At the DFT-PBEsol level, cubic Laves phase uranium dialuminide (uniaxial strain ∥ [001]: +0.8%) shows a density of 8.736 g/cm³, a mean distance to the nearest neighbour of 2.845 Å, a shortest distance from Al to its first shell of neighbours of 2.689 Å, a longest distance from Al to its first shell of neighbours of 2.701 Å and a mean transverse strain of -0.098 %. Measurements on unstrained UAl2 (Fd-3m) find a density of 8.1 g/cm³ (293 K).
At the DFT-r2SCAN level, tetragonal LiAg2SbSe4 (P-42m, no. 111) shows a bulk modulus of 10 GPa.
At the MACE-MPA-0+D3(BJ) (machine-learned potential) level, cubic Li9NTe3 (Pm-3m, no. 221) shows an energy of formation of -0.87 eV per atom.
According to vdW-DF2, cubic TiPdNi4 (F-43m, no. 216) (uniaxial strain ∥ [001]: -2.4%) has a volume of 13.1 Å³ per atom.
According to DFT-HSE06, orthorhombic Ba3ZrTi2O9 (Cmmm, no. 65) (external pressure of 6 GPa) has a calculated band gap of 3.59 eV.
According to DFT-PBEsol, monoclinic CoNi2 (C2/m, no. 12) has a volume of 10.4 Å³ per atom.
According to DFT-HSE06, monoclinic Cd2HgS2Te (Cm, no. 8) (external pressure of 2 GPa) has a volume of 27.6 Å³ per atom.
At the r²SCAN+rVV10 level, Tl2MnSiSe4 (I-42m) shows a mean electron mass of 0.32 electron masses.
According to HISS, monoclinic C6H4BCl3N2Se (C2/m, no. 12) (external pressure of 6 GPa) has a calculated smallest direct gap of 2.029 eV and a hole mass (harmonic mean over directions) of 1.206 m_e.
According to DFT-PBEsol, NaYCl2Br2 (R3m) has a volume of 27.1 Å³ per atom.
According to DFT-r2SCAN, rhombohedral Au2NiSn (R3m, no. 160) (under +5.4% shear between [1-100] and [0001]) has a mean distance to the nearest neighbour of 2.570 Å, a shortest distance from Au to its first shell of neighbours of 2.585 Å and a longest distance from Au to its first shell of neighbours of 3.026 Å.
According to DFT-HSE06, trigonal MnPdPtO6 (P-31c, no. 163) (nonmagnetic calculation) has a calculated band gap of 0.00 eV.